DFT results

Crystal & Space group & System & Functional & Remark & Result \\
\hline
TaNbO5 & P2_1/m & N incorporated on the O sublattice (next to 3 Nb), 10% N-doped & r²SCAN & - & total spin magnetic moment of the cell 1 Bohr magnetons \\
InBi (indium bismuthide) & I4/m & - & PBEsol & - & computed bandgap energy 0.00 eV \\
ZrRhAs & F-43m & - & PET-MAD-S 1.6 (machine-learned potential) & - & average volume per atom 18.8 Å³/atom \\
HfTi3C3N & R3m & Pb incorporated on the Ti sublattice (site 2 of 3), 16.7% Pb-doped & PBEsol & - & DOS within ~0.4 eV of E_F 0.278 states/eV per atom \\
BiSb2GaSe6 & Cm & sheet, 3 layers & r2SCAN+rVV10 & - & computed direct band gap 0.775 eV \\
VRh3 & P63/mmc & - & PBEsol & - & DOS within ~0.4 eV of E_F 0.734 states/eV per atom \\
Pt2PdSn6 (10-10) surface & P-3m1 & film 3.9 angstroms in thickness & r²SCAN & doubtful: it includes the strain energy of another functional's geometry & surface formation energy 0.83 J m-2 \\
KGeH3 & P21/m & - & PBEsol & - & average volume per atom 16.0 Å³/atom \\
Sr2Ir & Fm-3m & (110) surface, 12.6 Å film & PBEsol & - & work function φ 2.86 eV \\
In4AlPSb4 & R3m & - & PBEsol & - & DOS within ~0.4 eV of E_F 0.056 states/eV per atom \\
LaPt4Zn2Al & R-3m & - & r²SCAN & - & unit-cell parameter a 4.294 angstrom; cell parameter along the c axis 26.27 angstrom; mass per unit volume 12.79 g/cm³; mean nearest-neighbor separation 2.610 angstrom; shortest interatomic distance 2.484 angstrom \\
Fe2Co3Ge (10-10) surface & P-3m1 & film 3.4 angstroms in thickness & r²SCAN & - & net magnetic moment μ 1.83 μB per atom \\
Sc4Zn3Si & R-3m & neutral Sc on the Zn site (next to 8 Sc, 3 Si and 3 Zn), supercell size: 32 atoms, reference: pure elements & LDA & doubtful: it includes the strain energy of another functional's geometry & E_form 0.98 eV \\
Bi2Sb2Ga2Te9 & - & Ge incorporated on the Sb sublattice in a sheet, 1 out of 4 & r²SCAN & - & unit-cell parameter a 4.239 angstrom; b lattice parameter 11.37 angstrom; vertical distance between the top and bottom atoms 8.021 angstrom; ⟨d_NN⟩ (dopant site, 6-fold coordination) 3.107 angstrom; relative variation of the area per atom -1.042 % \\
LaOs2Cu2C & P4/mmm & - & PBEsol & - & DOS within ~0.4 eV of E_F 0.700 states/eV per atom \\
TaPdTe2 & P2_1/c & - & rVV10 & without LO-TO splitting & top zone-centre optical mode 223 1/cm \\
Mg3Ir2PdIn3 & - & (10-10)-cut slab, with a thickness of about 13 Å, orientation given in the ordered crystal's own axes & HSE06 & - & DOS within ~0.2 eV of E_F 0.330 states/eV per atom \\
Co3Pd2Ni3 (11-20) surface & R3m & film 3.8 angstroms in thickness & r2SCAN+rVV10 & - & DOS within ~0.2 eV of E_F 0.878 states/eV per atom; largest local magnetic moment (spin contribution) 2.196 Bohr magnetons \\
Co2Zr3Ge4 & C2/m & - & HSE06 & doubtful: it includes the strain energy of another functional's geometry & E_form -0.57 eV atom⁻¹ \\
ScNbO4 (scandium niobate) & C2/c & (010) face, film 5.2 angstroms in thickness & GAM & doubtful: it includes the strain energy of another functional's geometry & surface formation energy 0.70 J m-2 \\
GaBP2 (11-20) surface & P3m1 & film 8.7 angstroms in thickness & PBEsol & - & electron affinity (EA) 4.40 eV \\
AlB2-type gadolinium diboride (11-20) surface & - & film 8.2 angstroms in thickness & LDA & - & work function φ 3.00 eV \\
Ti2RhNiSb2 (11-20) surface & R3m & film 4.2 angstroms in thickness & PBEsol+SOC & - & net magnetic moment μ 0.17 μB per atom \\
BaPbZr2O6 & Cm & H incorporated on the O sublattice (site 4 of 4), 1 out of 18 & r2SCAN+rVV10 & - & substitution energy 5.56 eV \\
K2UF6 (potassium hexafluorouranate(IV)) & P-62m & (10-10) face, film 22.7 angstroms in thickness & HISS & - & largest local magnetic moment (spin contribution) 1.707 Bohr magnetons \\
Nb2AuC & P6_3/mmc & N incorporated on the C sublattice, 1 out of 8 & r2SCAN-L & - & DOS within ~0.4 eV of E_F 0.540 states/eV per atom \\
LaBiO2Te (100) surface & I4mm & film 8.1 angstroms in thickness & BEEF-vdW & - & IP 4.13 eV \\
BaGaSnSb3 & P2_1/m & - & GAM & - & average volume per atom 38.2 Å³/atom \\
La3Ni2Ge2 (100) surface & Immm & film 10.6 angstroms in thickness & BEEF-vdW & - & DOS within ~0.2 eV of E_F 0.807 states/eV per atom \\
HfTi3C2 & P-3m1 & neutral C-site vacancy (next to 6 Ti), 36 atoms per supercell & HSE12s & - & DOS within ~0.4 eV of E_F 0.581 states/eV per atom \\
NbTe2 (niobium ditelluride) & - & nanosheet & vdW-DF3-opt2 & - & computed energy gap between occupied and unoccupied states 0.000 eV \\
Li3YAs2 & P-3m1 & (11-20) surface, 12.6 Å film & LDA & - & electron affinity (EA) 3.46 eV \\